DFT results

crystal, space group, functional, density of states N(E) averaged over approximately E_F ± 0.4 eV [states/eV per atom], electron spin polarization in an energy window around E_F [%], largest atomic spin magnetic moment [μB]
tetragonal MgTi2O4, I41/amd, optPBE-vdW, 0.611, 19.12, 0.335